Simulation summary

Task: estimate the optB86b-vdW result for a neutral K vacancy defect (VK) (10-fold site) in tetragonal K5AuO2Te (P4/mmm) (cell size N_atoms = 36).
Answer: net spin moment of the cell 0.999 μB and largest spin moment on one atom 0.093 μB

Q: What does r2SCAN+rVV10 give for Pd substituting for B in cubic BAs (F-43m) (1 in 27) (remark: doubtful)?
A: The net spin moment of the cell is 0.184 μB and the largest spin moment on one atom is 0.032 μB.

Task: estimate the r2SCAN result for Fe replacing Ag (FeAg) in monoclinic silver(I) carbonate (1 in every 12 substituted) (remark: doubtful: the moment doesn't fit the electron count, so bands are partly filled on this k-mesh).
Answer: net spin moment of the cell 3.527 μB and largest spin moment on one atom 3.384 μB

Task: estimate the DD-RSH-CAM result for Sb substituting for Se (next to 3 Zr) in ZrSn3S6Se2 (P3m1) (1 in 6) (remark: doubtful: a missing or small moment may come from starting with too little spin, or none).
Answer: net spin moment of the cell 0.000 μB and largest spin moment on one atom 0.000 μB

Q: What does rMS-RPBEl give for O replacing F (OF) in α-calcium fluoride (x_O = 12.5%)?
A: The net spin moment of the cell is 1 μB and the largest spin moment on one atom is 0.705 μB.

Task: estimate the M08-SO result for neutral antisite P on the Ga sublattice (PGa) (site 3 of 6) in monoclinic InGa6P3Sb4 (Cm) (cell size N_atoms = 42) (remark: doubtful).
Answer: net spin moment of the cell 0.500 μB and largest spin moment on one atom 0.071 μB

Task: estimate the mTASK result for Ba substituting for Hf in HfSiO4 (I41/amd) (1 in 8).
Answer: net spin moment of the cell 2.001 μB and largest spin moment on one atom 0.229 μB

Task: estimate the r2SCAN result for Sb replacing Te (SbTe) in tetragonal LaYO2Te (I4mm) (1 in every 5 substituted).
Answer: net spin moment of the cell 1 μB and largest spin moment on one atom 0.386 μB